Computed values

Q: What does LAK on r²SCAN geometries give for an O atom (bonded to 2 In, 1 Ga and 1 Zn; to 2 In and 2 Zn without the defect; 2.77 Å from the defect) at interstitial H (charge -1; as a hydroxyl; nearest metals In at 2.7 Å, In at 2.8 Å, In at 2.9 Å, In at 3.0 Å and Zn at 3.1 Å) in In-Ga-Zn oxide (amorphous, 3:1:1 metal atomic ratio) (remark: such values missed their lab check; a learned potential made the glass; metals trap two of the electrons, and in HSE06 such forms are almost never as stable as charge +1; includes a lasting rearrangement of the glass)?
A: The quadrupole coupling C_Q of ¹⁷O is 3.97 MHz.

Q: What does r²SCAN-D4//ωB97X-D3(BJ) give for the gas-phase dissociative electron attachment e⁻ + SiEt3Cl → SiEt2Cl⁻ + C2H5 (remark: not checked against measurements)?
A: The thermochemical threshold energy at 0 K is 2.01 eV.

Q: What does DD-r²SCAN give for Mo on the Hf site in monoclinic hafnium(IV) oxide (net spin 0 μB at charge +2 and 1 μB at charge +1)?
A: The transition level above valence band (+2/+1) is 2.23 eV and the transition level below conduction band (+2/+1) is 4.36 eV.

Q: What does transition-state theory on HSE06-D3(BJ)//r²SCAN+rVV10 give for the reaction C8H17S* → C8H16 + SH* at a full inhibitor layer of 1-octanethiol (bound by OctSH + OH* → C8H17S* + H2O; 4.5 per nm²) on amorphous Al₂O₃ film surface with an areal OH density of 7.2/nm² (1.11 nm² cell) (remark: r2SCAN+rVV10 missed its lab check on layers' densities and losses; one patch of a glass that a learned potential made; the slab has a lower form; with estimated vibrations)?
A: The log10 of the rate constant of the forward reaction in s⁻¹ (250 °C) is -8.2.

Task: estimate the r²SCAN-D4//ωB97X-D3(BJ) result for the gas-phase ligand exchange WH2Cp2 + SiH2Cl2 → WHCp2Cl + SiH3Cl (remark: not checked against measurements).
Answer: activation enthalpy at 298 K (from separated reactants, singlet path) 136.3 kJ/mol

Task: estimate the PBEsol on HSE06 geometries result for a pair made of an interstitial N atom and Ge at a substitutional site in elemental silicon (Si) (charge 0, spin 1/2, about Cs symmetry, nucleus: Si with 1 N at 1.73 Å and 3 Si at 2.29 to 2.66 Å, with the most spin).
Answer: net spin on the atom (in its Voronoi cell) 0.297 electrons

Q: What does B2GP-PLYP-D3(BJ)//ωB97X-D3(BJ) give for gaseous ZrBr2 (name: zirconium dibromide) (remark: the singlet is spin-contaminated, so the true gap is probably about twice this)?
A: The electronic energy of the singlet relative to the triplet is 0.15 eV.

Q: What does optB88-vdW//rev-vdW-DF2 give for the reaction CoH(PF3)2* → Co(PF3)2* + H* on Co/Si-terminated CoSi(100) (remark: this method puts whole depositions too far uphill; a bond is so stretched that an adsorbate may be little more than its pieces)?
A: The reaction energy (each species adsorbed separately) is 0.20 eV.

Task: estimate the ωB97X-D3(BJ) result for the gas-phase silylation Al(CH3CH(CH3)O)(CH3)2 + Si2H6 → Al(SiH3)(CH3)2 + SiH3OCH(CH3)2.
Answer: reaction entropy at 298 K and 1 bar 22.8 J/(mol K) and zero-point contribution to the reaction enthalpy 0.5 kJ/mol

Task: estimate the r²SCAN+rVV10 result for rearranged bare β-Ga₂O₃(010) after HCl adsorption to a coverage of 2.9 nm⁻² (1.37 nm² cell) (remark: from a provisional projection).
Answer: mean ICOHP of the intact back bonds to O before the modification (surface Ga bonded to 1 Cl of the added atoms) -5.59 eV and mean ICOHP of the intact back bonds to O after the modification (surface Ga bonded to 1 Cl of the added atoms) -4.36 eV

Q: What does r²SCAN with HSE06 band edges give for H on C's site in 4H-SiC (space group P63mc) (on the 2a site with 4 Si neighbours at a mean 1.89 Å) (remark: an unsure finite-size correction; the host's gap may be too narrow)?
A: The transition level above valence band (+3/+1) is 0.90 eV and the transition level below conduction band (+3/+1) is 2.24 eV.

Task: estimate the r²SCAN+rVV10 result for one NO molecule in organosilicate glass (SiCOH) with CH3/Si = 1/3 (Si₃₀C₁₀O₅₅H₃₀ model) (at one cell's bottleneck, centred 1.66 Å from the nearest atom of the undisturbed glass, closest contact N to H 2.18 Å, at the transition state) (remark: the glass is a bond-switching model; the search can miss sites where the gas takes an electron or reacts; the barrier is only a lower bound for its path; the top is approximate, as no saddle converged).
Answer: Bader charge of the molecule -0.03 e, share of the free molecule's spin that stays on it 0.97, bond length in the molecule 1.166 Å, largest displacement of an atom of the glass 1.60 Å and strain energy of the glass 0.32 eV

Task: estimate the r²SCAN+rVV10//rev-vdW-DF2 result for CH₂CH(ads) → CH₂(ads) + CH(ads) on Ir(211) (remark: not checked against measurements).
Answer: reaction energy (each species adsorbed separately) -0.26 eV

Task: estimate the r2SCAN meta-GGA result for the MnP-type NiSi(010)/3.5 N atoms per nm²/MnP-type NiSi(010) junction (listed from the bottom up, close-packed rows parallel) (remark: an idealized interface).
Answer: mean Bader charge of the interlayer's N atoms -2.21 e, shortest N-Si distance 1.76 Å and shortest N-Ni distance 1.87 Å

Task: estimate the DFT-LDA result for antipolar orthorhombic ZrO₂ (Pbca) with 3.12 cat.% Ga, 3.12 cat.% Sc and charge-compensating oxygen vacancies (1.56% of O sites) (stress-free, one quasi-random Zr30GaScO63 cell) (remark: not checked against measurements).
Answer: shortest edge of the pseudocubic cell 4.982 Å, middle edge of the pseudocubic cell 5.032 Å and longest edge of the pseudocubic cell 5.196 Å

Q: What does DD-RSH-CAM give for Fe on the Zr site in monoclinic zirconium(IV) oxide (remark: this method missed its lab check)?
A: The highest stable charge is 2 e and the lowest stable charge is -2 e.